In2GaAlP4 [R3m]; PBE; E_form -0.35 eV/atom
tetragonal CoNiW2 [P4/mmm, #123]; PBE (remark: not the ground state); frequency of the lowest Γ-point optical mode (negative values denote imaginary frequencies) 99.66 cm⁻¹
trigonal GeSe6Sn2 [P-31m, #162]; LDA (remark: without LO-TO splitting); highest Γ-point phonon frequency 262 cm⁻¹
tetragonal elemental sodium [I4/mmm, #139]; PET-OMat-S (machine-learned potential); isotropic shear modulus μ (Hill approximation) 2.62 GPa; isotropic Young's modulus in the Voigt–Reuss–Hill (VRH) scheme 7.08 GPa; elastic stiffness c11 8.87 GPa; elastic stiffness c12 7.48 GPa; elastic stiffness c13 7.42 GPa; elastic stiffness c33 9.10 GPa; vs measured: Na (bcc, Im-3m): shear modulus 2.53 GPa (298 K), Young's modulus 6.8 GPa
monoclinic GeO7SiY2 [Cm, #8], ε_biax = +1% in the (001) plane; PBEsol; lattice parameter a 6.984 Å; unit-cell parameter b 9.132 Å; c lattice constant 4.795 Å; density ρ 4.340 g/cm^3; mean nearest-neighbour (NN) spacing 1.787 Å; d_min(O–first shell) 1.644 Å
Cu2InGaO5 [P63/mmc]; PBE; density ρ 5.978 g/cm^3; mean nearest-neighbour (NN) spacing 1.989 Å; lattice parameter a 3.407 Å; c lattice constant 21.64 Å; mean distance between the copper site and the 4 closest atoms 2.004 Å
ordered GaSe0.25S0.75, sheet; PBEsol (remark: doubtful); ionization potential (IP) 6.16 eV
HfW2MoN4 [P-3m1], +1.5% biaxial strain in the (10-10) plane; r²SCAN; cell volume per atom 10.6 A^3/atom